Within MACE-MPA-0 (machine-learned potential), the (100) CrFeAs surface in P4/nmm (3.6 Å thin film) is found to have a surface energy of 1.2 J/m².
Within PET-OMat-S (machine-learned potential), the (111) fluorite-type PbF₂ surface (10.2 Å thin film) is found to have a surface energy of 0.2 J/m².
Within PBE+D3, a freestanding sheet of BiSbSeTe₂ in R3m (thickness of 3 layers) (remark: doubtful) is found to have an ionization energy of 5.0 eV.
Within DFT (PBEsol), a substitutional P impurity at the O site (site 2 of 3) in RhIr₃O₈ in Cmmm (on 1 of 16 sublattice sites) is found to have a lattice constant a of 6.314 Å, a lattice constant b of 6.565 Å, a lattice constant c of 6.358 Å, a mean distance from the doped site to its 3 nearest neighbours of 2.121 Å and a change in volume per atom of 4.328 %.
Within MACE-MPA-0 (machine-learned potential), the (100) LaTe₂ surface in Pma2 (20.3 Å thin film) (remark: doubtful) is found to have a surface energy of 0.6 J/m².
Within DFT (PBE), the (100) In₂GaAsSb₂ surface in Imm2 (8.9 Å thin film) is found to have a mean distance to the nearest neighbour of 2.625 Å, a distance between the film's outermost nuclei of 7.480 Å and a shortest distance between two atoms of 2.488 Å.
A substitutional Cu impurity at the Zn site in Mg₃ZnO₄ in C2/m (on 1 of 4 sublattice sites) was studied in r2SCAN meta-GGA, where its calculated widest gap near the Fermi level equals 2.280 eV and its calculated gap between filled and empty levels equals 0.687 eV.
Within DFT (PBEsol), the (100) SrSnP surface in P4/nmm (8.6 Å thin film) is found to have a surface energy of 0.8 J/m².
Within revPBE, the (101) Ta₂Co surface in I4/mcm (7.7 Å thin film) is found to have a density of states within about 0.2 eV of the Fermi level of 1.125 states/eV per atom.
Experimentally, AlP (F-43m) has a band gap of 2.45 eV (zincblende, 298 K, indirect). zinc blende AlP was studied in PBE0, where its calculated band gap equals 3.0 eV.
the (110) tetragonal AgInSe₂ surface (6.6 Å thin film) was studied in DFT (PBE), where its mean distance to the nearest neighbour equals 2.585 Å, its distance between the film's outermost nuclei equals 5.043 Å and its shortest distance between two atoms equals 2.539 Å.
A neutral Ru vacancy in ThCr2Si2-type BaRu2As2 in I4/mmm (25-atom cell) was studied in DFT (PBE), where its mean outward shift of the defect site's first shell of neighbours equals -0.141 Å and its largest shift of a host atom equals 0.150 Å.
A neutral Si vacancy (next to 3 C) in SiC in Amm2 (32-atom supercell at +3% equibiaxial strain in (001) of the ordered lattice, silicon-rich environment) was studied in PW91 (remark: doubtful: it includes the strain energy of another functional's geometry), where its formation energy equals 4.3 eV.
Within DFT (PBEsol), PbSi3C4 in P3m1 (remark: doubtful) is found to have a static dielectric constant of 13.
Experimentally, GaSe (phase not stated) has a formation enthalpy of -35 kcal/mol (298 K, combustion calorimetry). Within PBE+D3, δ-GaSe in P63mc (remark: doubtful: it includes the strain energy of another functional's geometry) is found to have a formation energy of -0.6 eV per atom.
the (101̄0) CoFe surface in R3̄m (5.7 Å thin film) was studied in DFT (PBEsol), where its surface energy equals 2.8 J/m².